Calculated properties

compound & method & remark & ΦBn [eV] & ΦBp [eV] \\
\hline
MoTe₂ monolayer supported on Al(100) & r2SCAN+rVV10 with HSE06 band edges & this method failed a lab check: a barrier's change between two contacts, against spectra & 0.667 & 0.709 \\